First-principles data

compound & space group & functional & spin splitting ΔE_VB [meV] & spin-splitting parameter α of the valence band [eV Å] & conduction band spin-splitting energy [meV] & spin-splitting coefficient α for conduction electrons [eV Å] \\
\hline
As2 Mg3 O8 & P21/c & r2SCAN + spin-orbit coupling & 0.00 & 0.00 & 0.00 & 0.00 \\
Ac1 At1 H2 & P-3m1 & r2SCAN + spin-orbit coupling & 0.00 & 0.00 & 0.00 & 0.00 \\